Simulation summary

Formula; Space group; System; Method; Atomic volume [Å³ per atom]
PtTiCa2O6; C2/m, no. 12; (010)-plane biaxial strain: +0.5%; MACE-MPA-0+D3(BJ) (machine-learned potential); 11.4